{"compound": "reaction AsH2(SH)⁺(g) → AsH2(g) + SH⁺(g)", "method": "ωB97M-V//ωB97X-D3(BJ)", "remark": "not checked against measurements", "fragmentation energy at 0 K [eV]": 3.80}
{"compound": "fragmentation of gaseous Si2Br6⁺ to SiBr3SiBr2⁺ and a neutral Br atom", "system": "parent molecule: hexabromodisilane", "method": "ωB97M-V//ωB97X-D3(BJ)", "remark": "not checked against measurements", "fragmentation energy at 0 K [eV]": 1.66}
{"compound": "the gas-phase dissociation GeMe(OMe)2⁺ → GeMe(OMe) + OCH3⁺ (rearranged)", "method": "ωB97M-V//ωB97X-D3(BJ)", "remark": "not checked against measurements", "fragmentation energy at 0 K [eV]": 2.63}
{"compound": "gas-phase dissociation InCl3(py)⁻ → InCl2(py)⁻ (as loosely held pieces) + Cl", "system": "py: pyridine", "method": "ωB97M-V//ωB97X-D3(BJ)", "remark": "not checked against measurements", "fragmentation energy at 0 K [eV]": 2.71}
{"compound": "gas-phase dissociation Si(CH2Ph)Cl3⁺ → SiCl3 + CH2Ph⁺", "method": "ωB97M-V//ωB97X-D3(BJ)", "remark": "not checked against measurements", "fragmentation energy at 0 K [eV]": 2.10}
{"compound": "fragmentation of gaseous B(O)H⁺ to BH⁺ and a neutral O atom", "method": "ωB97M-V//ωB97X-D3(BJ)", "remark": "not checked against measurements", "fragmentation energy at 0 K [eV]": 6.22}
{"compound": "the gas-phase dissociation PtBr2⁻ → PtBr + Br⁻", "method": "ωB97M-V//ωB97X-D3(BJ)", "remark": "not checked against measurements", "fragmentation energy at 0 K [eV]": 3.20}
{"compound": "gas-phase dissociation SeEtF⁻ → SeEt + F⁻", "method": "ωB97M-V//ωB97X-D3(BJ)", "remark": "not checked against measurements", "fragmentation energy at 0 K [eV]": 1.01}
{"compound": "O atom loss from the rearranged gas-phase Hf(O)H⁺ ion to give HfH⁺", "method": "ωB97M-V//ωB97X-D3(BJ)", "remark": "not checked against measurements; spin-contaminated", "fragmentation energy at 0 K [eV]": 7.08}
{"compound": "loss of Cl⁻ from gaseous AuCl(PF3)⁻ to give Au(PF3)", "method": "ωB97M-V//ωB97X-D3(BJ)", "remark": "not checked against measurements", "fragmentation energy at 0 K [eV]": 1.92}
{"compound": "loss of O⁻ from gaseous POI⁻ to give PI", "method": "ωB97M-V//ωB97X-D3(BJ)", "remark": "not checked against measurements", "fragmentation energy at 0 K [eV]": 6.61}
{"compound": "NH2 elimination from gaseous WCl(NH2)⁺ yielding WCl⁺", "method": "ωB97M-V//ωB97X-D3(BJ)", "remark": "not checked against measurements", "fragmentation energy at 0 K [eV]": 4.82}
{"compound": "cleavage of free CFBr⁺ into CBr and F with the charge retained on the F fragment", "method": "ωB97M-V//ωB97X-D3(BJ)", "remark": "not checked against measurements", "fragmentation energy at 0 K [eV]": 12.66}
{"compound": "gas-phase dissociation MoCl3(OMe)⁻ → MoCl3⁻ + OCH3", "method": "ωB97M-V//ωB97X-D3(BJ)", "remark": "not checked against measurements", "fragmentation energy at 0 K [eV]": 3.14}
{"compound": "gas-phase reaction Co(SiH3)(CO)3⁻ → Co(CO)3 + SiH3⁻", "method": "ωB97M-V//ωB97X-D3(BJ)", "remark": "not checked against measurements; the double hybrid and the other functionals disagree", "fragmentation energy at 0 K [eV]": 2.60}
{"compound": "gas-phase dissociation AlMe2(NCO)⁻ → AlMe(NCO)⁻ + CH3", "method": "ωB97M-V//ωB97X-D3(BJ)", "remark": "not checked against measurements", "fragmentation energy at 0 K [eV]": 2.33}